Calculations on the (Ca_Y + V_O) complex in cubic Y2O3 with hybrid DFT (HSE06) (remark: at or just beyond a band edge in HSE06) yield a double acceptor level (2-/1-) above Ev of 5.70 eV and a double acceptor level (2-/1-) below Ec of -0.05 eV.

With hybrid DFT (HSE06), we obtain for W_Sr in Ba2SrWO6 (C2/m) a transition level (4+/5+) above Ev of 0.21 eV and a transition level (4+/5+) below Ec of 4.08 eV.